Relaxed structures from a DFT study of these cases:
- the reaction Cu(CH3COO)* + Cl* + CH3COOH(g) → Cu(CH3COO)2* + HCl(g) at a top Cu atom (originally bonded to 4 Cl) on CuCl2(001)
- the reaction Cu(CH3COO)2* → Cu vacancy + Cu(CH3COO)2(g) at a top Cu atom (originally bonded to 4 Cl) on CuCl2(001)
- the reaction Cu* + 2 Cl* → Cu vacancy + CuCl2(g) at a top Cu atom (originally bonded to 4 Cl) on CuCl2(001)
- the reaction Cu* + 2 Cl* + 2 CH3COOH(g) → Cu vacancy + Cu(CH3COO)2(g) + 2 HCl(g) at a top Cu atom (originally bonded to 4 Cl) on CuCl2(001)
- the etch reaction CuCl2(s) + 2 CH3COOH(g) → Cu(CH3COO)2(g) + 2 HCl(g) of bulk CuCl2 (C2/m)
- a top Cu atom (originally bonded to 4 Cl) carrying 1 CH3COO (the surface has 1 Cl fewer) on CuCl2(001)
- a top Cu atom (originally bonded to 4 Cl) carrying 2 CH3COO (the surface has 2 Cl fewer) on CuCl2(001)

They can include metastable forms and reference structures, such as a clean host or a free molecule. Learned potentials proposed many of the starting structures, and made any amorphous part.

A slab (C4Cl58Cu30H6O4, net moment 30 μB), relaxed in r2SCAN+rVV10 with the first 30 atoms held:
102
Lattice="13.0369 0 0 -2.5868 12.7777 0 0 0 27.5" pbc="T T F"
Cl 9.778 0.508 6
Cl 6.129 1.36 6
Cl 2.48 2.212 6.001
Cl 11.868 3.064 6
Cl 8.219 3.916 6
Cl 4.57 4.767 6.001
Cl 0.921 5.619 6
Cl 10.309 6.471 6
Cl 6.66 7.323 6.001
Cl 3.011 8.175 6
Cl -0.638 9.027 6
Cl 8.75 9.879 6
Cl 5.101 10.73 6
Cl 1.452 11.582 6
Cl -2.197 12.434 6.001
Cu 4.473 0.582 7.36
Cu 0.824 1.434 7.36
Cu 10.212 2.286 7.36
Cu 6.563 3.138 7.36
Cu 2.914 3.989 7.36
Cu -0.735 4.841 7.36
Cu 8.653 5.693 7.36
Cu 5.004 6.545 7.36
Cu 1.355 7.397 7.36
Cu 10.743 8.249 7.36
Cu 7.094 9.1 7.36
Cu 3.445 9.952 7.36
Cu -0.204 10.804 7.36
Cu 9.184 11.656 7.36
Cu 5.535 12.508 7.36
Cl 12.2 0.658 8.715
Cl 8.554 1.511 8.714
Cl 4.904 2.361 8.714
Cl 1.253 3.214 8.713
Cl 10.644 4.065 8.719
Cl 7.003 4.913 8.723
Cl 3.348 5.767 8.717
Cl -0.301 6.62 8.719
Cl 9.095 7.462 8.731
Cl 5.446 8.317 8.725
Cl 1.792 9.175 8.718
Cl -1.859 10.023 8.721
Cl 7.529 10.873 8.723
Cl 3.881 11.729 8.716
Cl 0.225 12.583 8.712
Cl 4.843 0.209 11.647
Cl 1.195 1.095 11.663
Cl 10.577 2.037 11.742
Cl 6.945 2.822 11.692
Cl 3.281 3.667 11.667
Cl -0.348 4.549 11.716
Cl 1.765 7.114 11.702
Cl 0.158 10.441 11.712
Cl 9.509 11.327 11.729
Cl 5.898 12.299 11.699
Cl 5.361 6.25 11.758
Cl 3.888 9.661 11.777
Cl 11.087 7.899 11.876
Cl 7.46 8.745 12.037
Cl 9.028 5.435 12.07
Cu 12.597 0.34 13.048
Cu 5.263 1.956 13.008
Cu 1.649 2.861 13.028
Cu 3.683 5.436 13.048
Cu 7.74 10.734 13.028
Cu 0.595 12.238 13.011
Cu 8.916 1.282 13.095
Cu 11.071 3.766 13.129
Cu 7.199 4.574 13.078
Cu 0.173 6.299 13.088
Cu 2.248 8.859 13.112
Cu -1.489 9.739 13.119
Cu 4.306 11.441 13.117
Cu 5.993 7.711 13.418
Cu 9.734 7.084 13.518
O 6.172 10.565 14.193
O 7.065 6.034 14.334
Cl 7.223 0.525 14.423
Cl 3.6 1.207 14.379
Cl 0.025 2.096 14.417
Cl 5.585 3.666 14.42
Cl 2.084 4.601 14.421
Cl 0.569 8.092 14.449
Cl -1.025 11.526 14.431
Cl 8.356 12.443 14.436
Cl 9.412 2.999 14.522
Cl 4.008 7.175 14.478
Cl 2.669 10.64 14.494
Cl 11.717 5.427 14.551
Cl 9.963 9.086 14.59
O 6.478 8.567 15.102
O 9.051 6.457 15.212
C 6.253 9.797 15.212
C 7.855 6.128 15.343
C 6.052 10.398 16.562
H 5.07 10.875 16.579
C 7.314 5.823 16.697
H 6.791 11.187 16.71
H 7.168 4.742 16.764
H 6.335 6.29 16.799
H 6.122 9.648 17.345
H 7.997 6.151 17.476

A slab (C4Cl58Cu30H6O4, net moment 30 μB), relaxed in r2SCAN+rVV10 with the first 30 atoms held:
102
Lattice="13.0369 0 0 -2.5868 12.7777 0 0 0 27.5" pbc="T T F"
Cl 9.778 0.508 6
Cl 6.129 1.36 6
Cl 2.48 2.212 6.001
Cl 11.868 3.064 6
Cl 8.219 3.916 6
Cl 4.57 4.767 6.001
Cl 0.921 5.619 6
Cl 10.309 6.471 6
Cl 6.66 7.323 6.001
Cl 3.011 8.175 6
Cl -0.638 9.027 6
Cl 8.75 9.879 6
Cl 5.101 10.73 6
Cl 1.452 11.582 6
Cl -2.197 12.434 6.001
Cu 4.473 0.582 7.36
Cu 0.824 1.434 7.36
Cu 10.212 2.286 7.36
Cu 6.563 3.138 7.36
Cu 2.914 3.989 7.36
Cu -0.735 4.841 7.36
Cu 8.653 5.693 7.36
Cu 5.004 6.545 7.36
Cu 1.355 7.397 7.36
Cu 10.743 8.249 7.36
Cu 7.094 9.1 7.36
Cu 3.445 9.952 7.36
Cu -0.204 10.804 7.36
Cu 9.184 11.656 7.36
Cu 5.535 12.508 7.36
Cl 12.2 0.658 8.715
Cl 8.554 1.511 8.714
Cl 4.904 2.361 8.714
Cl 1.253 3.214 8.713
Cl 10.644 4.065 8.719
Cl 7.003 4.913 8.723
Cl 3.348 5.768 8.717
Cl -0.301 6.62 8.719
Cl 9.095 7.463 8.73
Cl 5.446 8.317 8.726
Cl 1.792 9.175 8.718
Cl -1.859 10.023 8.721
Cl 7.53 10.873 8.723
Cl 3.881 11.729 8.716
Cl 0.226 12.583 8.713
Cl 4.847 0.209 11.647
Cl 1.199 1.096 11.662
Cl 10.58 2.039 11.742
Cl 6.948 2.821 11.69
Cl 3.285 3.667 11.665
Cl -0.345 4.55 11.715
Cl 1.767 7.115 11.702
Cl 0.162 10.442 11.712
Cl 9.513 11.329 11.728
Cl 5.902 12.299 11.699
Cl 5.363 6.25 11.756
Cl 3.892 9.661 11.777
Cl 11.09 7.901 11.874
Cl 7.463 8.746 12.034
Cl 9.032 5.436 12.068
Cu 12.601 0.341 13.047
Cu 5.267 1.956 13.007
Cu 1.653 2.861 13.027
Cu 3.686 5.436 13.047
Cu 7.745 10.735 13.027
Cu 0.6 12.237 13.012
Cu 8.919 1.282 13.094
Cu 11.075 3.768 13.128
Cu 7.202 4.574 13.075
Cu 0.175 6.3 13.088
Cu 2.252 8.859 13.112
Cu -1.486 9.741 13.118
Cu 4.311 11.441 13.117
Cu 5.994 7.712 13.414
Cu 9.735 7.086 13.515
O 6.179 10.566 14.194
O 7.067 6.034 14.33
Cl 7.227 0.525 14.423
Cl 3.604 1.208 14.379
Cl 0.028 2.097 14.416
Cl 5.589 3.666 14.418
Cl 2.087 4.602 14.42
Cl 0.572 8.092 14.449
Cl -1.021 11.527 14.432
Cl 8.36 12.445 14.435
Cl 9.415 3 14.521
Cl 4.011 7.174 14.476
Cl 2.675 10.64 14.495
Cl 11.72 5.428 14.55
Cl 9.965 9.088 14.589
O 6.48 8.565 15.098
O 9.053 6.459 15.209
C 6.262 9.796 15.212
C 7.857 6.128 15.339
C 6.083 10.397 16.565
H 5.149 10.963 16.571
C 7.317 5.82 16.693
H 6.889 11.113 16.734
H 7.198 4.735 16.766
H 6.327 6.264 16.79
H 6.077 9.636 17.34
H 7.99 6.166 17.472

A slab (C4Cl58Cu30H6O4, net moment 30 μB), relaxed in r2SCAN+rVV10 with the first 30 atoms held:
102
Lattice="13.0369 0 0 -2.5868 12.7777 0 0 0 27.5" pbc="T T F"
Cl 9.778 0.508 6
Cl 6.129 1.36 6
Cl 2.48 2.212 6.001
Cl 11.868 3.064 6
Cl 8.219 3.916 6
Cl 4.57 4.767 6.001
Cl 0.921 5.619 6
Cl 10.309 6.471 6
Cl 6.66 7.323 6.001
Cl 3.011 8.175 6
Cl -0.638 9.027 6
Cl 8.75 9.879 6
Cl 5.101 10.73 6
Cl 1.452 11.582 6
Cl -2.197 12.434 6.001
Cu 4.473 0.582 7.36
Cu 0.824 1.434 7.36
Cu 10.212 2.286 7.36
Cu 6.563 3.138 7.36
Cu 2.914 3.989 7.36
Cu -0.735 4.841 7.36
Cu 8.653 5.693 7.36
Cu 5.004 6.545 7.36
Cu 1.355 7.397 7.36
Cu 10.743 8.249 7.36
Cu 7.094 9.1 7.36
Cu 3.445 9.952 7.36
Cu -0.204 10.804 7.36
Cu 9.184 11.656 7.36
Cu 5.535 12.508 7.36
Cl 12.208 0.652 8.723
Cl 8.557 1.505 8.72
Cl 4.907 2.36 8.717
Cl 1.259 3.213 8.718
Cl 10.647 4.061 8.714
Cl 6.992 4.917 8.716
Cl 3.351 5.768 8.721
Cl -0.307 6.621 8.714
Cl 9.081 7.476 8.716
Cl 5.445 8.318 8.727
Cl 1.783 9.178 8.712
Cl -1.863 10.029 8.717
Cl 7.535 10.871 8.727
Cl 3.881 11.73 8.718
Cl 0.231 12.583 8.717
Cl 9.101 5.335 11.598
Cl 1.244 1.107 11.713
Cl 10.602 1.92 11.725
Cl 6.971 2.819 11.743
Cl 3.369 3.687 11.729
Cl -0.337 4.488 11.694
Cl 1.697 7.079 11.675
Cl 11.105 7.947 11.711
Cl 3.726 9.679 11.684
Cl 0.133 10.53 11.722
Cl 4.853 0.315 11.755
Cl 5.957 12.108 11.824
Cl 5.465 6.276 11.911
Cl 9.559 11.288 11.905
Cl 7.508 8.799 12.215
Cu 7.491 4.606 13.032
Cu 0.083 6.272 13.048
Cu 9.496 7.065 13.032
Cu 12.643 0.382 13.107
Cu 8.983 1.112 13.134
Cu 5.32 2.085 13.115
Cu 1.694 2.893 13.052
Cu 11.057 3.696 13.064
Cu 3.701 5.472 13.098
Cu 2.123 8.862 13.055
Cu -1.44 9.674 13.126
Cu 4.263 11.353 13.141
Cu 0.639 12.271 13.129
Cu 5.696 8.051 13.331
Cu 8.205 10.509 13.578
O 8.259 6.027 14.164
O 5.414 9.751 14.287
Cl 0.062 2.163 14.44
Cl 9.41 2.931 14.445
Cl 2.073 4.647 14.438
Cl 11.513 5.452 14.434
Cl 0.465 8.065 14.407
Cl 2.449 10.696 14.405
Cl 7.313 0.36 14.511
Cl 3.671 1.304 14.478
Cl 5.848 3.881 14.473
Cl 3.847 7.276 14.451
Cl -1.032 11.473 14.485
Cl 10.053 8.732 14.554
Cl 8.45 12.552 14.567
O 6.744 7.3 15.195
C 7.673 6.515 15.256
C 6.131 9.948 15.331
O 7.375 10.081 15.266
C 8.246 6.018 16.541
H 8.168 4.929 16.563
H 9.312 6.257 16.567
H 4.627 10.725 16.594
C 5.451 10.013 16.655
H 5.016 9.031 16.854
H 7.732 6.458 17.39
H 6.145 10.29 17.443

A slab (C4Cl58Cu30H6O4, net moment 30 μB), relaxed in r2SCAN+rVV10 with the first 30 atoms held:
102
Lattice="13.0369 0 0 -2.5868 12.7777 0 0 0 27.5" pbc="T T F"
Cl 9.778 0.508 6
Cl 6.129 1.36 6
Cl 2.48 2.212 6.001
Cl 11.868 3.064 6
Cl 8.219 3.916 6
Cl 4.57 4.767 6.001
Cl 0.921 5.619 6
Cl 10.309 6.471 6
Cl 6.66 7.323 6.001
Cl 3.011 8.175 6
Cl -0.638 9.027 6
Cl 8.75 9.879 6
Cl 5.101 10.73 6
Cl 1.452 11.582 6
Cl -2.197 12.434 6.001
Cu 4.473 0.582 7.36
Cu 0.824 1.434 7.36
Cu 10.212 2.286 7.36
Cu 6.563 3.138 7.36
Cu 2.914 3.989 7.36
Cu -0.735 4.841 7.36
Cu 8.653 5.693 7.36
Cu 5.004 6.545 7.36
Cu 1.355 7.397 7.36
Cu 10.743 8.249 7.36
Cu 7.094 9.1 7.36
Cu 3.445 9.952 7.36
Cu -0.204 10.804 7.36
Cu 9.184 11.656 7.36
Cu 5.535 12.508 7.36
Cl 12.202 0.655 8.716
Cl 8.556 1.507 8.715
Cl 4.905 2.361 8.714
Cl 1.251 3.215 8.712
Cl 10.648 4.064 8.718
Cl 6.999 4.914 8.714
Cl 3.345 5.769 8.716
Cl -0.295 6.619 8.723
Cl 9.086 7.471 8.72
Cl 5.441 8.322 8.722
Cl 1.799 9.169 8.729
Cl -1.86 10.025 8.718
Cl 7.529 10.873 8.723
Cl 3.882 11.725 8.723
Cl 0.228 12.584 8.716
Cl 3.234 3.659 11.645
Cl 4.784 0.257 11.702
Cl 1.124 1.139 11.694
Cl 10.565 2.025 11.727
Cl 6.917 2.812 11.68
Cl 9.026 5.394 11.735
Cl 5.428 6.166 11.651
Cl 5.813 12.277 11.73
Cl -0.357 4.613 11.763
Cl 11.045 7.971 11.768
Cl 0.068 10.52 11.756
Cl 9.434 11.357 11.772
Cl 1.798 7.143 11.974
Cl 7.35 8.803 12.004
Cl 3.916 9.545 12.114
Cu 1.608 2.909 13.046
Cu 3.773 5.353 13.006
Cu 12.555 0.371 13.097
Cu 8.895 1.263 13.08
Cu 5.266 2.009 13.054
Cu 11.034 3.782 13.104
Cu 7.406 4.531 13.084
Cu 9.438 7.15 13.141
Cu -1.565 9.738 13.142
Cu 7.685 10.758 13.092
Cu 0.545 12.277 13.095
Cu 0.038 6.376 13.173
Cu 4.218 11.497 13.212
Cu 5.869 7.685 13.288
Cu 2.228 8.837 13.472
O 4.513 6.63 14.251
O 6.143 10.648 14.277
Cl 3.546 1.325 14.401
Cl -0.029 2.173 14.437
Cl 5.743 3.745 14.435
Cl 2.099 4.671 14.429
Cl 7.193 0.584 14.455
Cl 9.389 2.987 14.469
Cl 11.453 5.529 14.508
Cl 7.923 6.187 14.546
Cl 0.285 8.206 14.523
Cl 9.806 8.944 14.507
Cl 2.447 10.888 14.54
Cl -1.156 11.56 14.458
Cl 8.325 12.47 14.489
O 6.126 8.547 15.001
C 6.003 9.779 15.2
O 3.167 8.041 15.322
C 3.937 7.094 15.356
H 4.073 5.333 16.522
H 4.607 10.631 16.521
C 4.318 6.392 16.614
C 5.636 10.263 16.564
H 5.402 6.458 16.728
H 6.274 11.103 16.838
H 5.701 9.461 17.293
H 3.808 6.828 17.468
